First-principles data

compound & system & method & remark & initial-state O 1s binding-energy shift (relative to its element's mean in the defect-free film) [eV] & initial-state O 1s binding-energy shift (relative to the same atom without the defect) [eV] \\
\hline
am-InGaZnO$_{4}$ & O atom (bonded to 2 In and 1 Ga; 3.08 Å from the defect) at interstitial H (charge -1; as a hydroxyl; nearest metals Zn at 2.4 Å, Ga at 2.6 Å, In at 2.6 Å, In at 2.9 Å and Zn at 3.2 Å) & r2SCAN meta-GGA & not checked against measurements; a learned potential made the glass; it may ionize in a larger cell; metals trap two of the electrons, and in HSE06 such forms are almost never as stable as charge +1; includes a lasting rearrangement of the glass; without the cell's charged background, about 0.2 eV higher per unit of positive charge; with the core hole its sign may differ & -0.38 & -0.02 \\
amorphous In-Ga oxide (In:Ga = 1:1) & O atom (bonded to 3 Ga; 3.24 Å from the defect) at interstitial H (charge +1; as a hydroxyl; nearest metals Ga at 2.4 Å, In at 2.6 Å, Ga at 2.9 Å, In at 3.0 Å and In at 3.2 Å) & r2SCAN meta-GGA & not checked against measurements; a learned potential made the glass; without the cell's charged background, about 0.2 eV higher per unit of positive charge; with the core hole its sign may differ & 0.19 & 0.08 \\
amorphous In-Ga-Zn oxide (In:Ga:Zn = 2:1:1) & O atom (bonded to 1 In, 1 Ga and 2 Zn; 2.94 Å from the defect) at an O vacancy holding one H (charge +1; as H on metal; the missing O was bonded to 3 In and 1 Zn; nearest metals Zn at 1.9 Å, In at 2.1 Å, In at 2.5 Å, In at 2.6 Å and Zn at 3.5 Å) & r2SCAN meta-GGA & not checked against measurements; a learned potential made the glass; without the cell's charged background, about 0.2 eV higher per unit of positive charge; with the core hole its sign may differ & -0.15 & 0.11 \\
a-In–Ga–Zn–O with cation ratio In:Ga:Zn = 2:3:1 & O atom (bonded to 2 In, 1 Ga and 1 Zn; 3.24 Å from the defect) at an O vacancy (charge 0; the missing O was bonded to 2 In and 1 Ga; nearest metals In at 2.2 Å, In at 2.3 Å, Ga at 2.9 Å, In at 3.0 Å and Zn at 3.4 Å) & r2SCAN meta-GGA & not checked against measurements; a learned potential made the glass; it may ionize in a larger cell; with the core hole its sign may differ & 0.21 & -0.32 \\
a-In–Ga–Zn–O with cation ratio In:Ga:Zn = 1:3:2 & O atom (bonded to 2 Ga and 1 Zn; 3.11 Å from the defect) at interstitial H (charge -1; as H on metal; nearest metals In at 1.8 Å, Zn at 2.0 Å, In at 2.8 Å, Ga at 2.9 Å and Zn at 3.2 Å) & r2SCAN meta-GGA & not checked against measurements; a learned potential made the glass; usually not the lowest form at this charge; without the cell's charged background, about 0.2 eV higher per unit of positive charge; with the core hole its sign may differ & -0.33 & -0.05 \\
a-In–Ga–Zn–O with cation ratio In:Ga:Zn = 5:1:6 & O atom (bonded to 1 In and 2 Zn; 3.63 Å from the defect) at an O vacancy holding one H (charge -1; as H on metal; the missing O was bonded to 4 In; nearest metals In at 1.7 Å, In at 2.2 Å, In at 2.3 Å, In at 2.6 Å and In at 3.7 Å) & r2SCAN meta-GGA & not checked against measurements; a learned potential made the glass; it may ionize in a larger cell; metals trap two of the electrons, and in HSE06 such forms are almost never as stable as charge +1; without the cell's charged background, about 0.2 eV higher per unit of positive charge; with the core hole its sign may differ & -0.09 & 0.15 \\
am-In$_{2}$O$_{3}$ & O atom (bonded to 4 In; 2.91 Å from the defect) at interstitial H (charge +1; as a hydroxyl; nearest metals In at 2.5 Å, In at 2.6 Å, In at 2.7 Å, In at 2.8 Å and In at 3.0 Å) & r2SCAN meta-GGA & not checked against measurements; a learned potential made the glass; without the cell's charged background, about 0.2 eV higher per unit of positive charge; with the core hole its sign may differ & 0.54 & 0.02 \\
gallium zinc oxide (amorphous, 5 Ga per 1 Zn) & O atom (bonded to 3 Ga; 2.55 Å from the defect) at an O vacancy holding one H (charge -1; as H on metal; the missing O was bonded to 3 Ga; nearest metals Ga at 1.6 Å, Ga at 1.8 Å, Ga at 2.1 Å, Ga at 3.4 Å and Ga at 3.4 Å) & r2SCAN meta-GGA & not checked against measurements; a learned potential made the glass; metals trap two of the electrons, and in HSE06 such forms are almost never as stable as charge +1; without the cell's charged background, about 0.2 eV higher per unit of positive charge; with the core hole its sign may differ & 0.05 & 0.08 \\